Simulation summary

triclinic C11H9FN2O5 (P-1) by DFT-HSE06 => calculated E_g^dir 4.11 eV, calculated SOC-corrected band gap 4.11 eV
orthorhombic LaCeVN4 (Cmcm) by DFT-r2SCAN => ε″ (interband, 0.5 eV) 6.3, ε″ (interband, 0.75 eV) 5.3, ε″ (interband, 1 eV) 6.0, ε″ (interband, 1.25 eV) 8.9, ε″ (interband, 1.5 eV) 11, ε″ (interband, 2 eV) 12
orthorhombic MgGaCrS4 (Imma) by DFT-r2SCAN => shear modulus μ 35.8 GPa, Young's modulus E 94.2 GPa, Poisson ratio 0.32, density 3.39 g/cm3, bulk modulus under hydrostatic loading 84.9 GPa, elastic anisotropy index Aᵁ 1.2
C4H8Br4O2Sn (Pbcn) by r2SCAN+rVV10 => elastic constant C11 19.6 GPa, elastic constant C12 10.4 GPa, elastic constant C13 12.5 GPa, elastic constant C22 24.1 GPa, elastic constant C23 12.2 GPa, elastic constant C33 31.7 GPa
CrFe2Pd9 (P4/mmm) by DFT-r2SCAN => ρ × λ (worst axis) 17.5 ×10⁻¹⁶ Ω m², transport spin polarisation 43 %
Tl2ReBr2F4 (C2/m) by DFT-HSE06 => calculated band gap E_g 3.15 eV
tetragonal Zr4MnNi (I422) by DFT-r2SCAN => minimum manganese–nickel bond distance d_min 2.64 Å, minimum zirconium–nickel bond distance d_min 2.80 Å
trigonal Ba3Np2PuO9 (P-3m1) by r2SCAN+U => hull distance 44 meV atom⁻¹, density 8.09 g/cm3